[rev-vdW-DF2] α-cristobalite SiO2(101) with 4.9 single silanols per nm², band of the Si-O stretch of O bonded to Hf and Si (mixed with the bend of OH bonded to Hf and Si; one mode per cell) at the reacting site after the step O-HfCl3* + Me2NNH2 → O-HfCl2(NHNMe2)* + HCl (earlier: HfCl4 binds at O-H and loses Cl as HCl), 1.6 nm² cell (remark: the product may have lower forms): ⟨d⟩ of the stretching bonds = 1.617 Å